Calculated properties

Crystal, Space group, System, Method, Remark, Result
amorphous In-Ga oxide (In:Ga = 1:5), -, "O atom (of a hydroxyl; neighbours Ga at 2.07 Å (which has 5 O), In at 2.24 Å (6 O), In at 2.26 Å (6 O); H at 0.978 Å; 0.98 Å from the defect) at interstitial H (charge +1; as a hydroxyl; nearest metals In at 2.4 Å, Ga at 2.5 Å, In at 2.6 Å, Ga at 3.0 Å and Ga at 3.4 Å)", HSE06 on r2SCAN geometries, such values missed their lab check; a learned potential made the glass, C_Q (e²qQ/h) of ¹⁷O -5.24 MHz; quadrupole asymmetry parameter η 0.25
pristine iridium (111) substrate, -, "O atom (in MoO2; bonded to Mo) of the adsorbed product of the step MoO2Cl* → MoO2* + Cl* (earlier: MoO2Cl2 dissociates at its bond to Cl), coverage 0.98 per nm²", PBEsol ΔSCF on r2SCAN+rVV10 geometries, "its lab check passed, but had no case like this; the product may have lower forms", "EB(O 1s) (EF = 0, calibrated to one experimental line) 529.23 eV"
HfO2 in the polar orthorhombic (Pca2₁) phase with anion-site N (6.25%) and compensating vacancies on 3.12% of the O sites, -, "stress-free, Hf32O58N4 cell, uniform polarization reversal with the polar and spacer layers swapping roles", r2SCAN+rVV10, not checked against measurements, "transition-state energy for polarization switching, relative to the initial polar state 58.0 meV per formula unit; energy difference between the reversed and initial states at fixed dopant positions 36.2 meV per formula unit; Psp (half the switching charge along c) 46.9 μC cm⁻²"
"the aqueous conversion of [ZrF3(H2O)5]⁺ (distorted square antiprismatic, singlet) to [ZrF3(H2O)4]⁺ (capped trigonal prismatic, singlet)", -, balanced by liquid water, PBE0-D3(BJ)/SMD//B3LYP-D4 with no outer waters, not checked against measurements, standard free energy change ΔG° at 25 °C -15.0 kJ/mol
interstitial O near the interface of amorphous Al2O3 on amorphous InGaZnO4, -, "0.5 Å into the amorphous InGaZnO4 from interface 1, bonded to 1 O at charge +2, bonded to 2 Ga + 1 Zn at charge -2", r2SCAN meta-GGA, one site in one model; a metastable level in HSE06; the glass itself may hold the carrier; includes a wider rearrangement of the stack; the defect moves or rebonds away from this site; the same calculation in HSE06 missed its lab check, (0/-1) charge transition level above the VBM of amorphous InGaZnO4 0.71 eV
adsorbed HCN on W(110), -, -, detailed balance with unit sticking on r2SCAN+rVV10//rev-vdW-DF2, the same calculation in rev-vdW-DF2 missed its lab check on binding energies, log10 of the rate constant for desorption in s⁻¹ at 200 °C -25.6; log10 of the rate constant for desorption in s⁻¹ at 300 °C -18.1; log10 of the rate constant for desorption in s⁻¹ at 400 °C -12.9
"a-SiOₓ (x = 1.75, Si40O70 model)", -, "reaction Si-O + NH3 → Si-NH2 + H-O of one molecule with one Si-O bond, at one 1.61 Å bond picked as typical, with the attacked Si bonded to 4 O, and the leaving O to 2 Si at an angle of 142° to the bond", rev-vdW-DF2 on r2SCAN+rVV10 geometries, "barely checked against measurements; the glass is a bond-switching model; other bonds change too; probably about 0.2 eV too low, to judge by coupled cluster on molecules; includes the molecule's move from another atom, where it may react more easily", energy barrier relative to the most stable pre-reaction complex at the bond 2.12 eV
a-InGaZnO (In:Ga:Zn = 2:3:1), -, "Ga atom (bonded to 4 O; 3.25 Å from the defect) at interstitial H (charge -1; as a hydroxyl; nearest metals Zn at 2.5 Å, Ga at 2.5 Å, Ga at 2.6 Å, Ga at 2.8 Å and Ga at 3.2 Å)", LAK on r2SCAN geometries, "such values missed their lab check; a learned potential made the glass; metals trap two of the electrons, and in HSE06 such forms are almost never as stable as charge +1", C_Q(⁷¹Ga) -17.9 MHz
C, Fd-3m, "substitutional fluorine (F_C), charge +1, no free-carrier scattering", r2SCAN + T-matrix and Boltzmann transport, this method missed its lab check on dopants that give free carriers, defect concentration for a 10% reduction in lattice thermal conductivity at room temperature 1.8e+18 cm^-3; defect concentration for a 50% reduction in lattice thermal conductivity at room temperature 2.6e+19 cm^-3
dissociation of adsorbed NHNH into 2 adsorbed NH on Mo(111), -, -, rev-vdW-DF2, -, "length of the breaking N-N bond at the TS 1.77 Å; imaginary frequency of the transition state (magnitude, rigid slab) 477 cm⁻¹; net Bader charge of the adsorbate at the transition state -1.23 e; ZPVE correction to the forward barrier height -0.08 eV"
"Si(100)-(2×1), with one NH2 and one H on each dimer, and every NH2 on the same side of the row", -, "recoil ejection of SiH from the surface, kick along the outward normal to the group SiH as a whole, which has 3 Si-Si bonds to the surface and whose Si lies 2.28 Å below the highest atom, 1.18 nm² cell at 0 K, one trajectory after a recoil of 9.659 eV", r2SCAN molecular dynamics, -, z(80.19 fs) − z(0) for SiH 3.51 Å; z(102.65 fs) − z(0) for SiH 4.00 Å; z(131.22 fs) − z(0) for SiH 4.51 Å
"thermal ALD of ruthenium on the (10-15) surface of ruthenium by sequential exposure to (η4-buta-1,3-diene)(η6-ethylbenzene)ruthenium(0) and O3", -, "doses: 10 Pa for 2 s then 100 Pa for 10 s, with 5 s purges, PhEt: ethylbenzene", a mean-field microkinetic model on optB88-vdW//rev-vdW-DF2 (worse than guessing on published processes), "this model missed its lab check; every site acts as a step edge in the model; the precursor already loosens a ligand as it lands; the model has no sink for the precursor's carbon, so any that stays limits growth; saturation is unsure, as dense layers rebuild the surface; unlimited, CVD-like growth from an endless supply of gas", net Ru GPC at 300 °C 6000 atoms/nm²; net Ru GPC at 400 °C 1700 atoms/nm²
Al adatom on Al/Ta-terminated D022 Al3Ta(112), -, ideal cut, r2SCAN meta-GGA, not checked against measurements; uses lower magnetic states in which it wasn't relaxed, "Vineyard prefactor for hopping along [11-1] 2.1 THz; ν_imag at the saddle point (magnitude), along [11-1] 2.5 THz"
zinc-blende GaAs, F-43m, "F on As's site, charge +2, F relaxed off the site, no free-carrier scattering, 1e20 defects/cm³", r2SCAN + T-matrix and Boltzmann transport, this method missed its lab check on dopants that give free carriers; the defect's scattering is probably a little low, relative decrease in lattice thermal conductivity κL at room temperature 59 %; 1/κ_defective − 1/κ_pristine at room temperature 34 m K/kW
GaP, F-43m, "γ-line for a rigid shift of 1/6[11-2] on the (111) plane, in the glide set, with 10×10²⁰ free electrons per cm³", LDA on r2SCAN geometries, not checked against measurements, "unstable stacking fault energy γ_usf with relaxation only normal to the slip plane 1439 mJ/m²; γ-surface energy at the full slip vector, atoms relaxed only perpendicular to the slip plane 29.5 mJ/m²"
a-InGaZnO (In:Ga:Zn = 2:1:1), -, "O atom (bonded to 1 In, 1 Ga and 2 Zn; 2.97 Å from the defect) at an O vacancy holding one H (charge +1; as H on metal; the missing O was bonded to 1 Ga and 2 Zn; nearest metals Ga at 1.9 Å, Zn at 2.0 Å, Zn at 2.8 Å, Zn at 3.0 Å and Zn at 3.3 Å)", r2SCAN meta-GGA, "such values missed their lab check; a learned potential made the glass; the sign means little, as η is near 1", C_Q (e²qQ/h) of ¹⁷O 2.63 MHz; quadrupole asymmetry parameter η 0.96